Calculated properties

Compound; Symmetry; Theory; Result
ScTaFeCo; No. 216; r2SCAN meta-GGA; "magnetisation 0.22 T; spin polarisation at Fermi level 71 %"
V₃Br₇Cl; No. 156; r²SCAN+U+rVV10; "magnetisation 0.29 T; spin polarisation at Fermi level 100 %"
Mn₂Al; No. 63; r2SCAN meta-GGA; "magnetisation 0.11 T; spin polarisation at Fermi level 29 %"
TlCe₄S₈; No. 12; r²SCAN+rVV10; "magnetisation 0.028 T; spin polarisation at Fermi level 99 %"
AgBiCuO₄; No. 74; r²SCAN+U; "magnetisation 0.12 T; spin polarisation at Fermi level -6 %"
Sr2LaCoMnO7; Cm; r²SCAN+U; "magnetisation 0.39 T; spin polarisation at Fermi level 100 %"
Ta₄WSe₁₀; No. 8; r²SCAN+rVV10; "magnetisation 0.065 T; spin polarisation at Fermi level 18 %"
YAm₄N₅; No. 87; r2SCAN meta-GGA; "magnetisation 1.81 T; spin polarisation at Fermi level 100 %"
K₂Cu(CO₃)₂; No. 43; r2SCAN meta-GGA; magnetisation 0.076 T
Rb2Cr2O(AsO4)2; Pnma; r²SCAN+U; magnetisation 0.077 T
Na2Sr3NpO6; C2/m; r²SCAN+U; magnetisation 0.19 T
CePd2Al2; P4/nmm; r2SCAN meta-GGA; "magnetisation 0.15 T; spin polarisation at Fermi level 6 %"